First-principles data

ωB97M-V//ωB97X-D3(BJ) (ωB97X-V for some structures) predicts that the gas-phase oxidative addition Ru(cymene) + PH3 → RuH(cymene)(PH2) (cymene: p-cymene) (remark: this method missed its lab check on transition metals' reaction enthalpies) has a 298 K reaction enthalpy of -211.6 kJ mol⁻¹, a reaction free energy ΔG at 100 °C and 1 bar of -147.2 kJ mol⁻¹, a reaction free energy ΔG at 200 °C and 1 bar of -129.6 kJ mol⁻¹, a reaction free energy ΔG at 300 °C and 1 bar of -112.0 kJ mol⁻¹ and a reaction free energy ΔG at 400 °C and 1 bar of -94.6 kJ mol⁻¹.
CCSD(T)//ωB97X-D3(BJ) predicts that the gas-phase addition of HF to MoO2Br2 to form MoO(OH)Br2F (remark: not checked against measurements) has a 298 K reaction enthalpy of 16.3 kJ mol⁻¹.